Computed values

When the (0 1 0) surface of CoNiB2 (cobalt nickel boride) [Amm2] (4.3 Å thick) is calculated with r2SCAN (remark: doubtful: it includes the strain energy of another functional's geometry), the surface energy σ is 3.08 J/m².
Experiment gives the (110) surface of AlSb (F-43m) an electron affinity of 3.65 eV (single crystal, (110) face, photoelectric threshold minus gap). We ran LAK on the (1 1 0) surface of aluminum antimonide (15.2 Å thick) and found that its electron affinity χ is 4.09 eV.